Task: estimate the r2SCAN+rVV10 result for monoclinic C$_{17}$H$_{17}$ClN$_{2}$O$_{2}$ (Pc).
Answer: enthalpy of formation -0.10 eV/atom